Computed values

Within PBE, Ir₂PtNiSi₄ in Pm (-1.2% strain applied along the [100] axis) is found to have a DOS within ~0.2 eV of EF of 0.222 states/eV per atom, an E_strain of 1.924 meV atom⁻¹ and a uniaxial stress (+ tensile, − compressive) of -3.604 GPa.
Within r2SCAN, TiMoN₂ in P4/mmm is found to have a DOS within ~0.2 eV of EF of 0.591 states/eV per atom and an average electron speed at the Fermi level of 5.429 10⁵ m/s.
SbNbS₄ in P6̄m2 was studied in optB88-vdW, where its DOS within ~0.2 eV of EF equals 0.654 states/eV per atom.
Within r2SCAN+rVV10, SnReSe₄ in P6̄m2 is found to have a DOS within ~0.2 eV of EF of 0.453 states/eV per atom.
Within PBEsol, PtNi₃GeSi₃ in Pm (+3% strain along the [100] axis, no transverse cell relaxation) is found to have a DOS within ~0.2 eV of EF of 0.294 states/eV per atom and a uniaxial stress (+ tensile, − compressive) of 8.125 GPa.
Within optB86b-vdW, MgFeO₂ in R3̄m (+3% strain along the [11̄00] axis, no transverse cell relaxation) is found to have a DOS within ~0.2 eV of EF of 0.482 states/eV per atom, an average electron speed at the Fermi level of 1.881 10⁵ m/s, a degree of spin polarisation around EF of -100 % and a largest on-site spin moment of 3.554 μB.
Within rSCAN, L12 HfRh₃ is found to have a DOS within ~0.2 eV of EF of 0.793 states/eV per atom and an average electron speed at the Fermi level of 4.704 10⁵ m/s.
CoAg₂Cu in R3m (-3% strain applied along the [0001] axis) was studied in PBEsol, where its DOS within ~0.2 eV of EF equals 0.801 states/eV per atom, its average electron speed at the Fermi level equals 3.837 10⁵ m/s, its degree of spin polarisation around EF equals -62.81 % and its largest on-site spin moment equals 1.812 μB.
Within PBE, Nb₂Mo₂CN₃ in P2/m (+2% strain applied along the [010] axis) is found to have a DOS within ~0.2 eV of EF of 0.276 states/eV per atom, an E_strain of 6.221 meV atom⁻¹ and a uniaxial stress (+ tensile, − compressive) of 9.620 GPa.
HfZrSiGe in Pmm2 was studied in PBE, where its DOS within ~0.2 eV of EF equals 0.416 states/eV per atom.
theta-Al₂Cu was studied in revPBE, where its DOS within ~0.2 eV of EF equals 0.337 states/eV per atom.
Within GFN1-xTB (tight binding), silicon-II ((001) biaxial strain, ε∥ = +2%, ε⊥ = 0) is found to have a DOS within ~0.2 eV of EF of 0.548 states/eV per atom, an average electron speed at the Fermi level of 7.930 10⁵ m/s, an E_strain of 11.00 meV atom⁻¹ and an average of the two in-plane principal stresses (tension taken as positive) of 4.723 GPa.
Within PBE, TiHfCN in P4/mmm (-1.6% strain applied along the [001] axis) is found to have a DOS within ~0.2 eV of EF of 0.304 states/eV per atom, an average electron speed at the Fermi level of 6.468 10⁵ m/s, an E_strain of 5.246 meV atom⁻¹ and a uniaxial stress (+ tensile, − compressive) of -9.630 GPa.
TaWS2Se2 in P3m1 was studied in rev-vdW-DF2, where its DOS within ~0.2 eV of EF equals 0.436 states/eV per atom.
Within PBEsol, CuCd₄As₃ in P6̄m2 is found to have a DOS within ~0.2 eV of EF of 0.336 states/eV per atom.
discandium carbide in P3̄m1 was studied in r2SCAN, where its DOS within ~0.2 eV of EF equals 0.753 states/eV per atom and its average electron speed at the Fermi level equals 2.239 10⁵ m/s.